Calculated properties

crystal; symmetry; theory; result
Mo₃NbTa₂; Amm2; r2SCAN; theoretical band gap 0.00 eV
Cu₃O₄Zn; Pmm2; r2SCAN; "density of states within about 0.2 eV of the Fermi level 0.230 states/eV per atom; spin polarisation near the Fermi level 13.67 %; largest spin moment on one atom 0.594 μB"